Crystal & Case & Theory & Remark & Result \\
\hline
bare Pt(111) & reaction Ru(chd)(CO)3 → C9H7O3Ru* + H* (by C-H scission; Ru(chd)(CO)3 = tricarbonyl(1,3-cyclohexadiene)ruthenium), 1.07 nm² cell & optB88-vdW//r2SCAN+rVV10 & not checked against measurements; its electronic state is in doubt; other bonds change too & ΔE_r for forming the adsorbed products from the non-interacting reactants, with the surface annealed -2.71 eV \\
amorphous In-Ga-Zn oxide (In:Ga:Zn = 3:1:1) & O atom (bonded to 4 In; 3.06 Å from the defect) at an O vacancy (charge +2; the missing O was bonded to 1 In and 2 Ga; nearest metals Ga at 2.0 Å, In at 2.1 Å, Ga at 2.3 Å, Zn at 2.7 Å and In at 3.4 Å) & r²SCAN & not checked against measurements; a learned potential made the glass; without the cell's charged background, about 0.2 eV higher per unit of positive charge; with the core hole its sign may differ & ΔE_B(O 1s, initial state) with respect to the pristine-film O average -0.03 eV; initial-state O 1s core-level shift (CLS) from the same atom's binding energy in the pristine structure 0.23 eV \\